{"formula": "amorphous 60TiO₂–28ZrO₂–12MgO (mol%)", "xc": "r²SCAN", "remark": "a learned potential made the glass", "dielectric constant κ (static)": 24.861}